Computed values

RPBE//r2SCAN+rVV10 gives Ge(100) slab with N surface coverage of 3.1 atoms per square nanometre, built from the bare p(2×2) surface with buckled dimers (1.28 nm² surface cell) (remark: a rebuilt layer, which a real surface needn't reach; r2SCAN+rVV10 missed its lab check on level shifts) a vacuum-level shift ΔE_vac from the unmodified surface, with the slab-interior potential as reference of -0.05 eV.

rev-vdW-DF2//r2SCAN+rVV10 gives (0001)-oriented α-Al2O3 with 5.1 HF/nm² adsorbed on a previously adsorbate-free surface (1.37 nm² surface cell) (remark: a rebuilt layer, which a real surface needn't reach) a vacuum-level shift ΔE_vac from the unmodified surface, with the slab-interior potential as reference of 1.70 eV.

RPBE//r2SCAN+rVV10 gives hydroxylated monoclinic HfO2(-111), with 2.3 terminal OH and 2.3 bridging OH per nm², after replacing 4.6 OH per nm² by Cl (1.31 nm² cell) a vacuum-level shift ΔE_vac from the unmodified surface, with the slab-interior potential as reference of 1.05 eV.

r2SCAN+rVV10 predicts that H/AlN(10-10) with 4.3 H atoms nm⁻² adsorbed on the originally clean surface (0.93 nm² surface cell) has a vacuum-level shift ΔE_vac from the unmodified surface, with the slab-interior potential as reference of 0.42 eV.

RPBE//r2SCAN+rVV10 predicts that Si(111) terminated with 1 ML H (one per top Si atom) and carrying an extra 5.2 H/nm² (1.15 nm² surface cell) (remark: a rebuilt layer, which a real surface needn't reach; r2SCAN+rVV10 missed its lab check on level shifts) has a vacuum-level shift ΔE_vac from the unmodified surface, with the slab-interior potential as reference of 0.08 eV.

rev-vdW-DF2//r2SCAN+rVV10 gives HBr/InP(110) (4.1 molecules nm⁻² adsorbed on the clean surface) (1.47 nm² surface cell) (remark: r2SCAN+rVV10 missed its lab check on level shifts) a vacuum-level shift ΔE_vac from the unmodified surface, with the slab-interior potential as reference of 1.06 eV.

HSE06//r2SCAN+rVV10 predicts that hydroxyl-terminated cubic bixbyite Y2O3(111) carrying 3.1 bridging OH groups per nm², after 2.1 OH groups per nm² were each replaced by one Cl (1.94 nm² surface cell) has a vacuum-level shift ΔE_vac from the unmodified surface, with the slab-interior potential as reference of 1.31 eV.

RPBE//r2SCAN+rVV10 gives initially bare β-Si3N4(10-10), after adsorbing 2.3 HF per nm² (1.32 nm² cell) (remark: a rebuilt layer, which a real surface needn't reach) a vacuum-level shift ΔE_vac from the unmodified surface, with the slab-interior potential as reference of -0.25 eV.

r2SCAN+rVV10 predicts that a fluorine-terminated MgO(111) slab with 13.1 bridging F per nm², modified by substituting 2 F for each of 2.2 O atoms per nm² (0.92 nm² surface cell) (remark: a rebuilt layer, which a real surface needn't reach) has a vacuum-level shift ΔE_vac from the unmodified surface, with the slab-interior potential as reference of -1.41 eV.

RPBE//r2SCAN+rVV10 predicts that surface-fluorinated beta-Ga2O3(010) with a rearranged structure and terminal and bridging F, after adsorption of 5.8 × 10¹⁴ HF molecules/cm² (1.37 nm² surface cell) (remark: a rebuilt layer, which a real surface needn't reach) has a vacuum-level shift ΔE_vac from the unmodified surface, with the slab-interior potential as reference of -1.76 eV.

RPBE//r2SCAN+rVV10 gives initially bare monoclinic ZrO2(-111), after adsorbing 5.3 HCl per nm² (1.33 nm² cell) (remark: a rebuilt layer, which a real surface needn't reach) a vacuum-level shift ΔE_vac from the unmodified surface, with the slab-interior potential as reference of 1.17 eV.

rev-vdW-DF2//r2SCAN+rVV10 predicts that SiO2(0001) (α-quartz, initially bare, Si-O-Si terminated) after O → 2 F substitution at 7.0 sites/nm² (1.44 nm² surface cell) (remark: a rebuilt layer, which a real surface needn't reach) has a vacuum-level shift ΔE_vac from the unmodified surface, with the slab-interior potential as reference of 0.58 eV.